DFT results

LiAlH4 [P21212] | r2SCAN | H₂ removal energy averaged over the entire H₂ content 0.49 eV per molecule | total mass fraction releasable as H₂ 10.62 %
HfO(C₂O₄) [C2/c] | PET-MAD, harmonic, on a structure that the potential relaxed and DFT didn't | lowest Γ-point optical phonon frequency from a machine-learned potential (negative if imaginary) 53 cm-1 | MLIP highest zone-center phonon frequency without the non-analytical correction 1655 cm-1 | lowest phonon frequency at cell-doubling wavevectors from a machine-learning potential (negative if imaginary) 13 cm-1 | wavenumber of the largest imaginary mode from a machine-learned force field (written as negative, 0 if absent) 0 cm-1 | highest phonon wavenumber calculated with a machine-learning force field 1738 cm-1 | average phonon frequency from a machine-learning interatomic potential 570 cm-1